Task: estimate the DFT (r2SCAN) result for Al7 Mg1 Ru4 in C2.
Answer: compression modulus 169 GPa

Task: estimate the r2SCAN+U+rVV10 result for Cu1 Mg1 O10 Se4 in P-1.
Answer: compression modulus 32 GPa

Task: estimate the r2SCAN+rVV10 result for Th13O14Te12 in I4/mmm.
Answer: compression modulus 78 GPa

Task: estimate the r2SCAN+rVV10 result for Ba1 Rh2 Sb2 in C2/c.
Answer: compression modulus 63 GPa

Task: estimate the r2SCAN+rVV10 result for Bi2 Cu1 La1 in P4/nmm.
Answer: compression modulus 65 GPa

Task: estimate the DFT (r2SCAN) result for Sb1 Sc1 Y1 in P4/nmm.
Answer: compression modulus 73 GPa

Task: estimate the DFT (r2SCAN) result for Fe1 Pt2 V3 in P4/mmm.
Answer: compression modulus 194 GPa

Task: estimate the DFT (r2SCAN) result for La4 Pt9 Rh3 in Pm-3m.
Answer: compression modulus 142 GPa